DFT (r2SCAN) gives alpha-NbO2 an elastic stiffness coefficient c33 of 393.5 GPa, an elastic stiffness coefficient c44 of 91.99 GPa, a Hill-averaged Poisson ratio of 0.330, a polycrystalline longitudinal sound velocity of 7.822 km/s, a transverse acoustic velocity vT in polycrystalline form of 3.943 km/s and an elastic Debye temperature θD of 578.9 K. In the lab, it shows a C33 of 388 GPa (low-temperature phase (distorted rutile), at low temperature), a C44 of 94 GPa (low-temperature phase (distorted rutile), at low temperature), a Poisson's ratio of 0.318 (tetragonal, 298 K, Hill average from single-crystal constants, ultrasonic pulse), a longitudinal speed of sound of 7.832 km/s (tetragonal, 296 K, Hill average from single-crystal constants, ultrasonic pulse), a transverse speed of sound of 4.041 km/s (tetragonal, 296 K, Hill average from single-crystal constants, ultrasonic pulse) and a Debye temperature of 597.1 K (tetragonal, 298 K, from elastic constants, Hill average from single-crystal constants, ultrasonic pulse).

DFT (PBEsol) predicts that tetragonal HfAgSi2 (hafnium silver silicide) in P4/nmm has an elastic stiffness coefficient c33 of 185.5 GPa, an elastic stiffness coefficient c44 of 83.93 GPa, a Hill-averaged Poisson ratio of 0.262, a polycrystalline longitudinal sound velocity of 5.218 km/s, a transverse acoustic velocity vT in polycrystalline form of 2.962 km/s and an elastic Debye temperature θD of 387.2 K.